| formula | symmetry | functional | B_0 [GPa] |
|---|---|---|---|
| Ca3(AsO4)2 | C2/c, no. 15 | DFT (r2SCAN) | 98 |
| BeSiP2 | P-4m2 | DFT (r2SCAN) | 102 |